compound & system & functional & remark & thermochemical threshold at 0 K [eV] \\
\hline
gas-phase electron-impact dissociative ionization Si$_3$Cl$_8$ + e⁻ → SiCl$_3$SiCl$_2$SiCl$_2$⁺ (rearranged) + Cl + 2e⁻ & parent molecule: octachlorotrisilane & PBE0-D3(BJ)//ωB97X-D3(BJ) & not checked against measurements & 11.43 \\
the gas-phase dissociative electron attachment e⁻ + SiH → Si⁻ + H & - & PBE0-D3(BJ)//ωB97X-D3(BJ) & not checked against measurements & 1.53 \\
EI fragmentation Ni(CO)$_2$ + e⁻ → [CO]⁺ + Ni(CO) + 2e⁻ (gas phase) & - & ωB97M-V//ωB97X-D3(BJ) & not checked against measurements & 15.91 \\
gas-phase dissociative ionization e⁻ + nPrCHO → CH2CH2CHO⁺ (much stretched) + CH3 + 2 e⁻ & parent molecule: butanal & PBE0-D3(BJ)//ωB97X-D3(BJ) & DFT may falsely share the charge between the ion's pieces & 11.92 \\
S⁻ + MoO$_2$⁺ ion-pair channel of gas-phase MoO$_2$S under electron impact & - & r2SCAN-D4//ωB97X-D3(BJ) & not checked against measurements & 10.90 \\
reaction WF$_4$(NH$_2$)(g) + e⁻ → WF$_4$⁻(g) + NH$_2$(g) & - & ωB97M-V//ωB97X-D3(BJ) & not checked against measurements & 1.52 \\
gas-phase dissociative electron attachment e⁻ + GaCl(NMe2) → GaCl + NMe2⁻ & - & r2SCAN-D4//ωB97X-D3(BJ) & not checked against measurements & 0.44 \\
gas-phase dissociative ionization e⁻ + SnCl4(thf) → SnCl3(thf)⁺ + Cl + 2 e⁻ & thf: tetrahydrofuran & B2GP-PLYP-D3(BJ)//ωB97X-D3(BJ) & not checked against measurements & 10.10 \\
the gas-phase ion-pair formation e⁻ + Ta(OEt)4 → Ta(OEt)3⁺ + OEt⁻ + e⁻ & - & PBE0-D3(BJ)//ωB97X-D3(BJ) & not checked against measurements & 7.72 \\
gas-phase dissociative electron attachment e⁻ + n-C3F7I → CF3CF2CFI + F⁻ & parent molecule: heptafluoro-1-iodopropane & PBE0-D3(BJ)//ωB97X-D3(BJ) & not checked against measurements & 1.42 \\
SnI$_3$⁺ formation from gas-phase SnI$_4$ (e⁻ + SnI$_4$ → SnI$_3$⁺ + I + 2e⁻) & - & PBE0-D3(BJ)//ωB97X-D3(BJ) & not checked against measurements & 9.97 \\
gas-phase ion-pair formation e⁻ + CF2=C=CF2 → C3F3⁺ + F⁻ + e⁻ & parent molecule: tetrafluoroallene & B2GP-PLYP-D3(BJ)//ωB97X-D3(BJ) & not checked against measurements & 9.65 \\